Crystal; Space group; Method; Alloy formation enthalpy from the P6̄m2 parent compounds MoN and VN [meV atom⁻¹]
rhombohedral V₂MoN₃; R32; RPA@r2SCAN; -39.62